[PET-OMat-S (machine-learned potential)] Pb2HfZrO6 (space group P1), at 6 GPa (remark: without LO-TO splitting): highest Γ-point phonon frequency = 786 cm^-1
[MACE-MPA-0 (machine-learned potential)] Hf2N3V2 (space group I4/mmm, #139): modulus of rigidity (Hill average) = 99.25 GPa, polycrystalline Young's modulus (Hill) = 256.8 GPa, elastic stiffness coefficient c11 = 449.1 GPa, elastic stiffness coefficient c12 = 129.2 GPa, elastic stiffness coefficient c13 = 125.9 GPa, elastic stiffness coefficient c33 = 263.7 GPa
[PBEsol on HSE06 bands+SOC] CGa3N3Si (space group Pm, #6): mean mobility of electrons over crystal directions at room temperature = 1036 cm²/Vs, hole mobility μ_h at room temperature (averaged over directions) = 115.9 cm²/Vs
[LDA] AgInLaZn (space group F-43m, #216): electronic DOS in a window of about ±0.2 eV centered on the Fermi energy = 0.420 states/eV per atom, mean magnitude of the group velocity on the Fermi surface = 7.707 10⁵ m/s
[PBEsol] Mg2Zn3Se3TeS (space group Cm): aggregate shear-wave velocity V_S = 2.199 km/s, Debye temperature derived from elastic moduli = 254.0 K
[PET-MAD-S 1.6 (machine-learned potential)] Rb2KCl3 (space group P-3m1): elastic stiffness coefficient c44 = 14.77 GPa, Poisson's ratio from the Hill-averaged bulk and shear moduli = 0.249, polycrystalline longitudinal sound velocity = 3.457 km/s, aggregate shear-wave velocity V_S = 1.997 km/s, Debye temperature derived from elastic moduli = 203.0 K
[PBEsol] PdSi2 (space group Fm-3m, #225), keeping the PdAl2 lattice: electronic DOS in a window of about ±0.2 eV centered on the Fermi energy = 0.333 states/eV per atom, mean magnitude of the group velocity on the Fermi surface = 8.016 10⁵ m/s
[TPSS] CsF6FrPb2 (space group Fm-3m, #225): calculated VBM–CBM gap = 3.01 eV
[PBEsol] MoTe4Zr (space group Pmmn, #59) (remark: doubtful: it includes the strain energy of another functional's geometry): enthalpy of formation = -0.47 eV atom⁻¹
[HSE06] Mo2WRu3Ni6 (space group C2/m): calculated VBM–CBM gap = 0.00 eV
[Stillinger-Weber (force field)] Cd4HgSeTe4 (space group R3m, #160), +0.75% isotropic strain within the (0001) plane: V/N = 32.9 Å3/atom
[r2SCAN] Al2CuLiTe4 (space group I-4, #82): calculated E_g^dir = 2.041 eV